First-principles data

Q: What does PBE give for the (001) face of orthorhombic LaInO3 (11.5 Å thick layer)?
A: The electron affinity χ is 3.42 eV.

Q: What does MS2 give for the (100) surface of Ga2PAs (Pmn21) (5.9 Å film)?
A: The electron affinity χ is 4.51 eV.

Q: What does revPBE+D3 give for a 2D slab of α-SnO (P4/nmm, No. 129) (2 layers thick)?
A: The electron affinity χ is 3.24 eV.
As measured, SnO (P4/nmm) has an electron affinity of 3.8 eV (printed film about 4 nm thick, UPS).

Task: estimate the rev-vdW-DF2 result for the (11-20) face of wurtzite InSb (P63mc, No. 186) (9.2 Å thick layer).
Answer: electron affinity χ 4.01 eV
Experiment gives InSb (zincblende, F-43m) an electron affinity of 4.69 eV (300 K).